Q: What does r2SCAN give for an O atom (bonded to 1 In and 2 Ga; 2.12 Å from the defect) at an O vacancy (charge 0; the missing O was bonded to 1 In, 1 Ga and 2 Zn; nearest metals Ga at 1.7 Å, Zn at 2.0 Å, In at 2.4 Å, Zn at 2.5 Å and Ga at 3.2 Å) in amorphous In-Ga-Zn-O (In:Ga:Zn = 3:2:1) (remark: such values missed their lab check; a learned potential made the glass; the sign means little, as η is near 1)?
A: The quadrupole coupling C_Q of ¹⁷O is 5.28 MHz and the field-gradient asymmetry η is 0.99.